DFT results

crystal, space group, case, theory, remark, net p spin on the atom (in its PAW sphere) [electrons]
rutile GeO2, No. 136, "complex formed by substitutional arsenic on the germanium site and substitutional fluorine on the oxygen site (As_Ge–F_O), charge +1, spin 1/2, about Cs symmetry, nucleus: O with 2 Ge at 1.86 to 1.94 Å and 1 As at 1.94 Å, 1.94 Å from the atom with the most spin", HSE, this charge is never the stable one, 0.103